With DFT-HSE06, we obtain for LuCoBN [P4/nmm, No. 129] (at the lattice parameters of YCoBN) a DOS near EF (about ±0.2 eV) of 0.101 states/eV per atom.
Calculations on PbTi4O9 [C2] with DFT-HSE06 yield a heat of formation of -2.88 eV per atom.
Calculations on Pt3Se4Te2 [P3m1] (+1.6% uniaxial strain along [11-20], other dimensions held) with r2SCAN+D3(BJ) yield an avg. NN distance rNN of 2.574 Å, a shortest center-to-vertex distance in the Se coordination polyhedron of 2.540 Å and a maximum first-shell Se–neighbour separation r_max of 2.583 Å.
With DFT-HSE06, we obtain for BaSrCa2Pt [P4/mmm] a calculated band gap of 0.00 eV.
With HSE06+D3(BJ), we obtain for Hf₂TiSnS₄Se₄ [C2/m, No. 12] an atomic volume of 21.8 Å^3/atom.
With PBEsol on HSE06 bands+SOC, we obtain for magnesium germanium phosphide [P4̄m2, No. 115] a μn (directional avg., T = 300 K) of 967.2 cm2/V·s, an electron mobility (⊥ c, 300 K) of 982.5 cm2/V·s, a 300 K electron mobility along the crystallographic c-axis of 936.7 cm2/V·s, a hole mobility μh at 300 K (averaged over directions) of 65.27 cm2/V·s and a basal-plane μp at 300 K of 77.75 cm2/V·s.
With DFT-PBEsol, we obtain for Ba₃Ca₃SeS₅ [Cm, No. 8] (remark: doubtful) a CBM effective mass of 0.41 mₑ.
Calculations on CsGeSbI₆ [P312, No. 149] with PBE0 yield an atomic volume of 51.0 Å^3/atom.
Calculations on PdRh₂Zn [I4̄m2, No. 119] with DFT-PBEsol yield a min. optical phonon freq. at Γ (imag. as negative) of 147.1 cm⁻¹, a phonon-limited basal-plane resistivity at 300 K of 24.21 μΩ-cm, a c-axis resistivity due to electron-phonon scattering at 300 K of 65.03 μΩ-cm, an electron-phonon interaction constant lambda of 0.334 and an electronic MFP λe (T = 300 K) of 5.482 nm.
Calculations on VNb₅N₆ [P6̄2m, No. 189] with DFT-r2SCAN yield a heat of formation of -1.28 eV per atom.
Calculations on MnCo₅Ni₂ [I4/mmm, No. 139] with DFT-PBEsol yield a min. optical phonon freq. at Γ (imag. as negative) of 125.7 cm⁻¹.
Calculations on CsRbTe [P4₂/mmc, No. 131] with DFT (LDA) yield a polycrystalline shear wave velocity of 0.976 km/s and a Debye characteristic temperature from elastic data of 89.78 K.
Calculations on ZrPd2Ga [P63/mmc] with r2SCAN+D3(BJ)-ATM yield a heat of formation of -0.79 eV per atom.
With DFT-PBEsol, we obtain for Sr₂BiF₂ [I4/mmm, No. 139] a DOS near EF (about ±0.2 eV) of 0.147 states/eV per atom.
With PET-OMat-S (machine-learned potential), we obtain for La₂AlGaO₆ [R3̄, No. 148] a min. optical phonon freq. at Γ (imag. as negative) of 72.04 cm⁻¹.
With DFT-PBEsol, we obtain for La₆AsP₃Se₂ [C2, No. 5] a DOS near EF (about ±0.4 eV) of 0.339 states/eV per atom, a frequency of the highest optical mode at Γ in the computed cell of 255.0 cm⁻¹ and an excess enthalpy over a mechanical mixture of Immm La₃As₂Se and Immm La₃P₂Se of 0.922 meV/atom.